First-principles data

When YCu2O4 [No. 15] is calculated with r2SCAN+U+rVV10, the volume is 11 A^3/atom.
We ran DFT (r2SCAN) on W10Ga2C9(0001) surface [No. 187] (slab: large) and found that its r²SCAN adsorption energy of H is -0.75 eV.
When KSc9Mg9B30 [No. 157] is calculated with r2SCAN+rVV10, the volume is 13 A^3/atom.
We ran r2SCAN+rVV10 on Cu2Al2Si5Se8S2 [C2] and found that its total magnetic moment per atom is 0.0 μB per atom.
We ran r2SCANh on Na2AuAs [No. 63] and found that its formation energy per atom is -0.6 eV per atom.
We ran DFT (r2SCAN) on Na2LiAl2(PO4)3 [No. 142] and found that its crystallographic density D_x is 3.41 g/cm³, its energy relative to the most stable decomposition products is 29 meV/atom and its cohesive energy is 5.46 eV per atom.
When InGaS3 [R3m] is calculated with the RPA on formation and cohesion (on r2SCAN's orbitals), the RPA-calculated E_form is -0.78 eV per atom and the cohesive energy E_coh from ACFDT-RPA is 3.46 eV per atom.
We ran DFT-PBEsol on Pt6Ga5Sn [No. 189] and found that its total magnetic moment per atom is 0.0 μB per atom.